Simulation summary

AlMgZn (P-62m) | PET-OMAD-S (machine-learned potential) | formation energy -0.06 eV per atom
Hf2Pd3In (P-3m1), Al substituting for In, 1 in 6 | r2SCAN | density of states within about 0.4 eV of the Fermi level 0.579 states/eV per atom
PSeTi (Immm), (100) slab, 10.0 Å film | r2SCAN | mean distance to the nearest neighbour 2.430 Å | distance between the film's outermost nuclei 9.504 Å | shortest distance between two atoms 2.089 Å
Ba3Ga2Si4 (C2/m), substitutional copper impurity at the gallium site (CuGa), 1 in 6 | MACE-MPA-0 (machine-learned potential) | substitution energy -0.05 eV
CdZn4Se3Te2 (Imm2), (010) surface, 4.2 Å film | HSE06 | calculated band gap 2.55 eV
BaCaPb (P4/nmm) | r2SCAN | lattice constant a 5.314 Å | lattice constant c 8.452 Å | density 5.352 g/cm³ | mean distance to the nearest neighbour 3.360 Å | shortest distance between two atoms 3.268 Å
Cu2IrSc4Zn (R-3m) | PBEsol | volume 16.8 Å³ per atom
GaTaO4 (gallium tantalate) (C2/m), (110) slab, 10.8 Å film | r2SCAN | ionization potential 7.30 eV